Computed values

HSE06 hybrid DFT run on ordinary Ge–Ge bond in the vicinity of the interface of nitrided GeO₂ with (001) germanium, 1.1 Å into the Ge from interface 2, at a site bonded to 3 Ge + 1 N (remark: one site in one model; one charge is only metastable; its rebonding leaves an atom further out short of a bond; this method missed its lab check) finished: transition level above valence band of Ge (+1/0) = -1.27 eV, transition level below conduction band of Ge (+1/0) = 1.93 eV, transition level above valence band of amorphous GeO2 (+1/0) = 2.08 eV, transition level below conduction band of amorphous GeO2 (+1/0) = 3.11 eV
HISS run on oxygen vacancy near the HfO₂/Ge(001) interface, 3.4 Å inside amorphous HfO₂ from interface 1 between HfO₂ and the upper (001) surface of Ge, 3-fold Hf-coordinated site (remark: one site in one model; includes a wider rearrangement of the stack; the defect moves or rebonds away from this site; a lower structure may be missing; the same calculation in HSE06 missed its lab check) finished: transition level above valence band of Ge (+2/0) = 0.72 eV
HSE06 hybrid DFT run on complex of one oxygen vacancy and 2 hydrogen atoms near the interface of Al₂O₃ on Ge(001), 0.4 Å inside the amorphous Al₂O₃ layer from interface 1, the top (001) Ge face (remark: one site in one model; one charge is only metastable; the passivant doesn't stay bonded at the defect; includes a wider rearrangement of the stack; this method missed its lab check) finished: transition level above valence band of Ge (+1/0) = -0.10 eV
HSE06 hybrid DFT run on V_Ge near the interface of a pseudomorphic Ge film on Si(001), Ge side of interface 1, 5.1 Å in, site bound to 4 Ge (remark: one site in one model; this method missed its lab check) finished: transition level above valence band of Ge (0/-1) = 0.07 eV, transition level below conduction band of Ge (0/-1) = 0.37 eV, transition level above valence band of Si (0/-1) = 1.03 eV, transition level below conduction band of Si (0/-1) = 0.09 eV, transition level above valence band of Ge (-1/-2) = 0.28 eV, transition level below conduction band of Ge (-1/-2) = 0.17 eV